compound  space group  functional  r2SCAN-calculated ε_inf
monoclinic MoK2O4  C2/m  DFT (r2SCAN)  2.60
NaAlF4  Cmcm  DFT (r2SCAN)  1.83
trigonal AgLiF6  P-31c  DFT (r2SCAN)  2.96
monoclinic TiInSBr5  P2/m  DFT (r2SCAN)  4.56
hexagonal HfBaSi3O9  P-6c2  DFT (r2SCAN)  2.82
monoclinic BiBr3  C2/m  DFT (r2SCAN)  4.59
rhombohedral BiRbF6  R-3  DFT (r2SCAN)  2.22
orthorhombic RbOH  Pnma  DFT (r2SCAN)  2.37
K2WO4  C2/m  DFT (r2SCAN)  2.53
orthorhombic Mo3O2S7  Amm2  DFT (r2SCAN)  7.86
CsAlSe2  C2/c  DFT (r2SCAN)  3.63
K2SiS3  C2/m  DFT (r2SCAN)  3.36
M'-YTaO4  P2/c  DFT (r2SCAN)  4.30
monoclinic SnOBr2  C2/m  DFT (r2SCAN)  4.27
TlF  Pbcm  DFT (r2SCAN)  4.45
monoclinic Ca3H2CO4  C2  DFT (r2SCAN)  3.33
BeAl2O4  Fd-3m  DFT (r2SCAN)  2.99
rhombohedral YOBr  R-3m  DFT (r2SCAN)  3.58
tetragonal In2MgSe4  I-4  DFT (r2SCAN)  6.11
orthorhombic AlOBr  Pmmn  DFT (r2SCAN)  3.35
CdGeI  P-3m1  DFT (r2SCAN)  8.23
rhombohedral AuRbF6  R-3  DFT (r2SCAN)  2.45
CaTiF6  R-3  DFT (r2SCAN)  2.11
orthorhombic Pr4O4Se3  Amm2  DFT (r2SCAN)  6.91